SnSb2Te4 (R-3m), sheet, 2 layers / r2SCAN+rVV10 / electron affinity (EA) 4.3 eV
HfSnO4 (P21/m), (010) surface, 6.9 Å film / RPBE / electron affinity (EA) 3.7 eV
HfO2, (001) surface slab, t ≈ 8 Å, outermost Hf atoms replaced with Ge / GGA-PBEsol / electron affinity (EA) 4.5 eV
As2Se3 (C2/m), sheet, 4 layers / PBE+D4 / electron affinity (EA) 4.5 eV
W2Mo2Se6TeS, two-dimensional crystal / optB86b-vdW (remark: doubtful) / electron affinity (EA) 4.0 eV
(11-20)-oriented ScAlO3 surface (R3c), 7.7 Å slab / GGA-PBEsol / electron affinity (EA) 2.9 eV
BiSbSTe2 (R3m), two-dimensional crystal, thickness 1 layer / PBE+D3(BJ) (remark: doubtful) / electron affinity (EA) 4.8 eV
Al2SeS, two-dimensional crystal / revPBE+D3(BJ) (remark: doubtful) / electron affinity (EA) 3.9 eV